First-principles data

PBE gives the (010) surface of CrB-type YGe (space group Cmcm) (10.8 Å film) a surface energy of 0.94 J/m^2.
PBEsol predicts that a (110)-oriented MgO surface (8.9 Å thick layer) has a surface energy of 2.35 J/m^2. In experiments on MgO (Fm-3m), the mean surface energy is 1 J/m² (298 K).